r²SCAN run on orthorhombic ZnAl3 (space group Cmmm) finished: average Zn Bader charge = -0.55 e, average Al Bader charge = 0.18 e
r²SCAN run on tetragonal Ho2Au2In (space group P4/mbm) finished: average Ho Bader charge = 1.66 e, average Au Bader charge = -1.51 e, average In Bader charge = -0.30 e
r²SCAN run on Rb2Zn3AcF12 (space group R-3m) finished: average Rb Bader charge = 0.93 e, average Zn Bader charge = 1.60 e, average Ac Bader charge = 2.50 e, average F Bader charge = -0.76 e
r²SCAN run on cubic ScRhPdSb (space group F-43m) finished: average Sc Bader charge = 1.59 e, average Rh Bader charge = -0.93 e, average Pd Bader charge = -0.66 e, average Sb Bader charge = 0.00 e
r²SCAN run on NbMo5 (space group C2/m) finished: average Nb Bader charge = 0.67 e, average Mo Bader charge = -0.13 e
r²SCAN run on orthorhombic CsMgPO4 (space group Pnma) finished: average Cs Bader charge = 0.90 e, average Mg Bader charge = 1.77 e, average P Bader charge = 3.90 e, average O Bader charge = -1.64 e
r²SCAN run on cubic CaYAgAl (space group F-43m) finished: average Ca Bader charge = 1.32 e, average Y Bader charge = 1.49 e, average Ag Bader charge = -1.31 e, average Al Bader charge = -1.50 e
r²SCAN run on Zr2TlC MAX phase finished: average Zr Bader charge = 1.63 e, average Tl Bader charge = -1.00 e, average C Bader charge = -2.26 e
r2SCAN+U run on monoclinic CaLaFe2O6 (space group P2_1/m) finished: average Ca Bader charge = 1.62 e, average La Bader charge = 2.16 e, average Fe Bader charge = 1.93 e, average O Bader charge = -1.27 e
r2SCAN+rVV10 run on monoclinic C15H18ClNO4S (space group P2_1) finished: average C Bader charge = 0.32 e, average H Bader charge = 0.09 e, average O Bader charge = -1.23 e, average N Bader charge = -1.23 e, average S Bader charge = 0.00 e, average Cl Bader charge = -0.23 e
r²SCAN run on orthorhombic In2GeS4 (space group Pnma) finished: average In Bader charge = 1.40 e, average Ge Bader charge = 0.91 e, average S Bader charge = -0.93 e
r2SCAN+rVV10 run on tetragonal SrCaMg2Bi4 (space group I4mm) finished: average Sr Bader charge = 1.39 e, average Ca Bader charge = 1.41 e, average Mg Bader charge = 1.50 e, average Bi Bader charge = -1.45 e